Simulation summary

- Li$_{2}$NaAs in P6$_{3}$/mmc: r²SCAN volume per atom 19.4 Å3/atom
- Sn$_{5}$Au$_{4}$ in R3m: GGA-PBEsol volume per atom 23.2 Å3/atom
- Cd$_{2}$BaP$_{2}$ in P$\bar{3}$m1: r²SCAN volume per atom 25.8 Å3/atom
- CaBa$_{5}$C$_{12}$O$_{12}$N$_{12}$ in P$\bar{1}$: r2SCAN+rVV10 volume per atom 12.8 Å3/atom
- zinc phosphorus triselenide (Zn$_{2}$P$_{2}$Se$_{6}$) in P$\bar{3}$1m: vdW-DF3-opt2 volume per atom 22.7 Å3/atom
- CoFeBaAs$_{2}$ in I$\bar{4}$m2: r²SCAN volume per atom 20.8 Å3/atom
- NiTaSi in Pnma: r²SCAN volume per atom 13.2 Å3/atom
- PbZnTe2 in P3m1: r2SCAN+rVV10 volume per atom 32.0 Å3/atom
- CdHgSiTe$_{4}$ in I$\bar{4}$: r2SCAN+rVV10 volume per atom 32.1 Å3/atom
- Hg$_{4}$Ca$_{3}$Po in R$\bar{3}$m: GGA-PBEsol volume per atom 27.2 Å3/atom
- Ag$_{3}$Rb$_{2}$CsSb$_{2}$ in R$\bar{3}$m: r2SCAN+rVV10 volume per atom 33.6 Å3/atom
- CNBr in Pmmn: r2SCAN+D4 volume per atom 22.1 Å3/atom
- scandium bromide (ScBr$_{3}$) in P6$_{3}$/mcm: r2SCAN+rVV10 volume per atom 31.2 Å3/atom
- Zn$_{3}$Au$_{3}$Rb$_{2}$ in P3m1: r2SCAN+rVV10 volume per atom 26.9 Å3/atom
- InRh$_{3}$C in Pm$\bar{3}$m: r²SCAN volume per atom 13.7 Å3/atom
- In$_{3}$SbTe$_{3}$ in R3m: r2SCAN+rVV10 volume per atom 35.3 Å3/atom